Calculated properties

r²SCAN+rVV10 gives Tl2Cu3Br8 (space group C2/m) a formation energy of -0.49 eV per atom.
DFT-r2SCAN gives Nb2RhZn (space group P4/mmm) a formation energy of -0.28 eV per atom.
DFT-r2SCAN gives AgPdPt2O6 (space group Cmmm) a states at the Fermi level per eV per atom of its element (Ag 4d) of 0.54, a states at the Fermi level per eV per atom of its element (Pd 4d) of 0.49, a states at the Fermi level per eV per atom of its element (Pt 5d) of 0.17 and a states at the Fermi level per eV per atom of its element (O 2p) of 0.16.
DFT-HSE06 gives Tl2UI4Br2 (space group C2/m) a theoretical band gap of 2.52 eV.